{"formula": "Cu at the Σ9 (114)[1-10] symmetric tilt boundary in face-centred cubic Ir", "case": "substituting for Ir, 3.19 solute atoms per nm²", "xc": "r2SCAN + Landauer transport", "remark": "this method missed its lab check on pure metals' clean boundaries; a lower structure may exist; may not be converged", "specific resistance added to the clean boundary's [fΩ m²]": 0.049, "specific resistance [fΩ m²]": 0.599, "mean electron reflection probability [%]": 55.1, "Landauer conductance per area [×10¹⁵ S/m²]": 0.9202}